Computed values

transition-state theory on r2SCAN+rVV10 predicts that the reaction H2 → H* + H* on bare WC(0001), ending in W (surface cell area 0.88 nm², p = 10 Pa) (remark: this method missed its lab check on barriers) has a Arrhenius activation energy of the reaction from the adsorbed state (250 °C) of 0.11 eV, a log10 of the prefactor of the reaction from the adsorbed state in s⁻¹ (250 °C) of 12.6, a log10 of the rate constant of the reaction from the adsorbed state in s⁻¹ (250 °C) of 11.6, a log10 of the reverse rate constant in s⁻¹ (250 °C) of -4.1 and a log10 of the reaction probability per collision (250 °C) of 0.0. rev-vdW-DF2 predicts that Al(CH₃CH(CH₂)CH₃)F on the Al/Co-terminated CoAl(110) surface has a net Bader charge on the adsorbate of 0.24 e, a work function change on adsorption (one adsorbate per 0.91 nm²) of -0.16 eV and a highest harmonic wavenumber of the adsorbate of 2998 cm-1. ωB97M-V//r2SCAN+rVV10 gives the reaction Ru(tmm)(CO)3 → Ru(tmm)(CO)2* + CO (Ru(tmm)(CO)3 = tricarbonyl(trimethylenemethane)ruthenium) at a full inhibitor layer of 2,2,6,6-tetramethyl-3,5-heptanedione (enol) (bound by Hthd + NH2* → C11H19O2* + NH3; 1.7 per nm²), less one molecule per cell, on amorphous Si3N4 with 4.3 NH2 and 4.3 NH per nm² (1.16 nm² cell) (remark: not checked against measurements; its edge-sharing tetrahedra may be unusually reactive; one patch of a glass that a learned potential made; the reference layer relaxed to a lower form; the slab has a lower form) a transition-state energy (relative to the separated reactants) of 0.82 eV, an activation barrier (from the adsorbed state) of 1.71 eV, a shift of the transition-state energy by the inhibitor (inhibited less uninhibited surface, each at its best site) of -0.03 eV, a reaction energy (from the separated reactants to the adsorbed products) of 0.13 eV and a reaction energy (from the separated reactants to the separated products) of 0.42 eV. r2SCAN + dilute-defect thermodynamics gives the point defect Pd(Al) in Pd-Al compound Pd₂Al₃ (P3̄m1) (Wyckoff multiplicity 2, site symmetry 3m.) (remark: not checked against measurements) an effective (Arrhenius) formation energy at 300 °C (stoichiometric crystal) of 2.45 eV, an effective (Arrhenius) formation energy at 300 °C (0.2 at.% excess Al) of 3.03 eV and an effective (Arrhenius) formation energy at 300 °C (0.2 at.% excess Pd) of 1.45 eV. transition-state theory with Eckart tunneling on r2SCAN-D4//ωB97X-D3(BJ) predicts that the abstraction reaction Al(CH₃)₃ + OH → Al(CH₂)(CH₃)₂ + H₂O in the gas phase (remark: in ωB97M-V at 300 °C it's limited by collisions, so only an upper bound; overstated, as the saddle lies below the reactants; the pair may be trapped as a complex) has a log10 of the rate constant in cm³ molecule⁻¹ s⁻¹ (100 °C, high-pressure limit) of -9.2, a log10 of the rate constant in cm³ molecule⁻¹ s⁻¹ (200 °C, high-pressure limit) of -9.2, a log10 of the rate constant in cm³ molecule⁻¹ s⁻¹ (300 °C, high-pressure limit) of -9.1 and a log10 of the rate constant in cm³ molecule⁻¹ s⁻¹ (400 °C, high-pressure limit) of -9.1. CCSD(T)//ωB97X-D3(BJ) predicts that the gas-phase electron-impact dissociative ionization CHCl₃ + e⁻ → H⁺ + CCl₃ + 2e⁻ has a thermochemical threshold energy at 0 K of 17.57 eV. r2SCAN meta-GGA gives a Ga atom (bonded to 4 O and 1 H; to 5 O without the defect; 1.94 Å from the defect) at an O vacancy holding one H (charge +1; as H on metal; the missing O was bonded to 2 Ga and 1 Zn; nearest metals Ga at 1.9 Å, Ga at 2.0 Å, Ga at 3.2 Å, Ga at 3.3 Å and Zn at 3.5 Å) in a-GaZnO (Ga:Zn = 5:1) (remark: not checked against measurements; a learned potential made the glass; without the cell's charged background, about 0.2 eV higher per unit of positive charge; with the core hole its sign may differ) an initial-state Ga 1s binding-energy shift (relative to its element's mean in the defect-free film) of 0.63 eV and an initial-state Ga 1s binding-energy shift (relative to the same atom without the defect) of 0.50 eV. HSE06 hybrid DFT predicts that the Al(Si)–C(Si) pair in quartz (silicon dioxide) (P3₂21) (charge +1, spin 1, about C1 symmetry, nucleus: Si with 4 O at 1.59 to 1.68 Å, 4.41 Å from the atom with the most spin) (remark: the isotropic part lacks core polarization) has a principal ²⁹Si hyperfine value (smallest in size) of 13.4 MHz, a principal ²⁹Si hyperfine value (middle in size) of 14.1 MHz and a principal ²⁹Si hyperfine value (largest in size) of 14.9 MHz.